Calculated properties

[r2SCAN+rVV10] initially bare hexagonal La2O3(0001), after adsorbing 0.8 HBr per nm², 1.20 nm² cell (remark: from a provisional projection): avg. ICOHP (O–La back bonds, intact), before modification, surface O binding 1 added H = -4.56 eV, mean ICOHP of the intact O–La back bonds after modification, for surface O bonded to 1 added H = -2.83 eV
[HSE06 ΔSCF on r2SCAN+rVV10 geometries] hydroxylated α-cristobalite SiO2(101) (single silanols, 4.9 OH/nm²), Y atom (in C12H14O3Y; bonded to 9 C, and to 2 O of the surface) of the adsorbed product of the step O-Y(MeCp)2* + O3 → O-Y(MeCp)(MeCpO3)* (earlier: Y(MeCp)3 binds at O-H and loses MeCp as MeCpH), areal coverage of 0.61 per square nanometer (remark: its lab check passed, but had no case like this; its calibration, in a metal, may not carry over; the product may have lower forms; less sure for a transition metal in a compound): Y 3d5/2 binding energy (referenced to the vacuum level of the adsorbate-free surface, calibrated to one measured line) = 162.38 eV